DFT results

Sc₄MgCaO₈ in R3m by r2SCAN -> bulk over shear modulus 2.15, longitudinal sound speed 8.27 km/s, transverse sound speed 4.43 km/s, mean sound speed 4.95 km/s, Debye temperature 634 K, minimum lattice thermal conductivity 1.8 W/(m K)
Al₃Ga₂Ag₆ in R3̄m by r2SCAN (remark: metallic, and in good metals electrons carry most of the heat) -> bulk over shear modulus 4.34, longitudinal sound speed 4.01 km/s, transverse sound speed 1.68 km/s, mean sound speed 1.90 km/s, Debye temperature 222 K, minimum lattice thermal conductivity 0.63 W/(m K)
AlPt₆Fe in P4/mmm by r2SCAN (remark: metallic, and in good metals electrons carry most of the heat) -> bulk over shear modulus 2.62, longitudinal sound speed 4.61 km/s, transverse sound speed 2.32 km/s, mean sound speed 2.60 km/s, Debye temperature 316 K, minimum lattice thermal conductivity 0.86 W/(m K)
C₁₆H₁₂BrNO in P1̄ by r2SCAN+rVV10 -> bulk over shear modulus 2.86, longitudinal sound speed 3.33 km/s, transverse sound speed 1.63 km/s, mean sound speed 1.83 km/s, Debye temperature 253 K, minimum lattice thermal conductivity 0.79 W/(m K)
SnPt₈ in I4/mmm by r2SCAN (remark: metallic, and in good metals electrons carry most of the heat) -> bulk over shear modulus 4.39, longitudinal sound speed 4.08 km/s, transverse sound speed 1.70 km/s, mean sound speed 1.93 km/s, Debye temperature 229 K, minimum lattice thermal conductivity 0.66 W/(m K)
K2Sn(OH)6 in R-3 by r2SCAN -> bulk over shear modulus 2.29, longitudinal sound speed 4.39 km/s, transverse sound speed 2.31 km/s, mean sound speed 2.58 km/s, Debye temperature 352 K, minimum lattice thermal conductivity 1.1 W/(m K)
CmTaO₄ in P2/c by r2SCAN -> bulk over shear modulus 2.26, longitudinal sound speed 4.90 km/s, transverse sound speed 2.59 km/s, mean sound speed 2.89 km/s, Debye temperature 366 K, minimum lattice thermal conductivity 1.0 W/(m K)
ScMgZnSn in Pmmm by r2SCAN (remark: metallic, and in good metals electrons carry most of the heat) -> bulk over shear modulus 1.37, longitudinal sound speed 5.07 km/s, transverse sound speed 3.09 km/s, mean sound speed 3.41 km/s, Debye temperature 375 K, minimum lattice thermal conductivity 0.85 W/(m K)
Tm₄Na₅Si₄O₁₆F in I4̄ by r2SCAN -> bulk over shear modulus 2.09, longitudinal sound speed 6.03 km/s, transverse sound speed 3.26 km/s, mean sound speed 3.64 km/s, Debye temperature 478 K, minimum lattice thermal conductivity 1.4 W/(m K)
NbS4I in C2/c by r2SCAN+rVV10 (remark: metallic, and in good metals electrons carry most of the heat) -> bulk over shear modulus 2.42, longitudinal sound speed 3.00 km/s, transverse sound speed 1.55 km/s, mean sound speed 1.73 km/s, Debye temperature 175 K, minimum lattice thermal conductivity 0.39 W/(m K)
Ba3SrAu4 in Im-3m by r2SCAN (remark: metallic, and in good metals electrons carry most of the heat) -> bulk over shear modulus 2.38, longitudinal sound speed 2.59 km/s, transverse sound speed 1.35 km/s, mean sound speed 1.51 km/s, Debye temperature 143 K, minimum lattice thermal conductivity 0.30 W/(m K)
Ca2SiO4 in P21/m by r2SCAN -> bulk over shear modulus 2.57, longitudinal sound speed 7.26 km/s, transverse sound speed 3.67 km/s, mean sound speed 4.12 km/s, Debye temperature 520 K, minimum lattice thermal conductivity 1.5 W/(m K)
Y6PdZn5 in Immm by r2SCAN (remark: metallic, and in good metals electrons carry most of the heat) -> bulk over shear modulus 1.92, longitudinal sound speed 4.45 km/s, transverse sound speed 2.46 km/s, mean sound speed 2.75 km/s, Debye temperature 290 K, minimum lattice thermal conductivity 0.66 W/(m K)
FeSiP₆ in C2/m by r2SCAN -> bulk over shear modulus 1.24, longitudinal sound speed 8.66 km/s, transverse sound speed 5.40 km/s, mean sound speed 5.95 km/s, Debye temperature 712 K, minimum lattice thermal conductivity 1.8 W/(m K)
Ru2PdPt8 in C2/m by r2SCAN (remark: metallic, and in good metals electrons carry most of the heat) -> bulk over shear modulus 2.76, longitudinal sound speed 4.55 km/s, transverse sound speed 2.25 km/s, mean sound speed 2.52 km/s, Debye temperature 305 K, minimum lattice thermal conductivity 0.83 W/(m K)
Au₆BaSi in R3̄m by r2SCAN (remark: metallic, and in good metals electrons carry most of the heat) -> bulk over shear modulus 5.26, longitudinal sound speed 3.02 km/s, transverse sound speed 1.18 km/s, mean sound speed 1.33 km/s, Debye temperature 141 K, minimum lattice thermal conductivity 0.38 W/(m K)